Simulation summary

Calculations on the reaction Ru(Me-amd)2(CO)2* → Ru(Me-amd)2(CO)* + CO* on Ru(0001) precovered with 12.6 Si per nm² (1.59 nm² cell, Me-amd: N,N'-dimethylacetamidinate) with rev-vdW-DF2 (remark: this method missed its lab check on clean surfaces' barriers; the layer has a lower arrangement that the search missed; the surface itself rearranges; the layer rearranges into a lower form than its reference; the search may have missed a lower arrangement of the layer; the clean surface was searched harder than the layer; DFT didn't follow the whole path; it binds differently on the clean surface) yield an ETS(covered) − ETS(clean), both relative to the gas phase of 4.04 eV.